First-principles data

1. Hf8C2O (C2/m, #12): r2SCAN meta-GGA net magnetic moment 0.00 μB per atom
2. tetragonal PbTiO3 (P4mm, #99): r2SCAN meta-GGA hydrostatic piezoelectric coefficient 72.1 pC/N, least principal strain coefficient in a field along the polar axis -16.6 pC/N, largest piezoelectric shear coefficient 86.2 pC/N, largest coupling of a shear thickness vibration 29.4 %
3. LaBi2 (C2/m): r²SCAN+rVV10 density 9.62 g/cm³, energy above competing phases -17 meV/atom, cohesive energy 4.00 eV/atom, states at Fermi level 0.39 per eV per atom
4. tetragonal InTe (I4/mcm, #140): r²SCAN+rVV10 density 6.28 g/cm³, energy above competing phases 67 meV/atom, cohesive energy 2.95 eV/atom, states at Fermi level 0.02 per eV per atom [experimental value: density 6.29 g/cm³ (tetragonal)]
5. SnSb2 (P-3m1, #164): DFT (PBEsol) bulk modulus 60 GPa
6. Zr3Be2Ge2 (Immm, #71), spin-orbit: if heavy: phonons alone in r²SCAN, at 300 K phonon-limited resistivity at 300 K in r2SCAN, with any correction for spin-orbit coupling 19.61 μΩ cm, mean free path of electrons at 300 K in r2SCAN, with any correction for spin-orbit coupling 10.7 nm
7. MgGa(CN2)2(OH) (Cc, #9): r²SCANh volume 10.4 Å³ per atom
8. TaNbN2 (P63mc): r2SCAN meta-GGA volume 10.8 Å³ per atom
9. Ba2CdSbO6 (Fm-3m, #225): r2SCAN meta-GGA shear modulus 50 GPa, Young's modulus 129 GPa
10. TiGe2O6 (P42/mnm, #136), temperature: 300, grain: 20: r2SCAN meta-GGA lattice thermal conductivity along c at 300 K by the Boltzmann equation in r2SCAN 20.27 W/(m K)
11. LaAgCd10 (I41/amd): r2SCAN meta-GGA net magnetic moment 0.00 μB per atom
12. chalcopyrite BeSnN2: r²SCAN+rVV10 net magnetic moment 0.00 μB per atom
13. TlCuCd2Sb2Se6 (I-42m, #121): HSE06 hybrid DFT calculated least direct gap 1.84 eV
14. Cs3Rb5(SH)4I4 (P4, #75): HSE06 hybrid DFT calculated least direct gap 4.35 eV, calculated band gap with spin-orbit coupling 4.18 eV
15. CaV2O4 (P21, #4): r²SCAN+U density 4.08 g/cm³, energy above competing phases 26 meV/atom
16. Ca2AlTaO6 (P21/c, #14): r2SCAN meta-GGA density 5.76 g/cm³, energy above competing phases -31 meV/atom, cohesive energy 6.64 eV/atom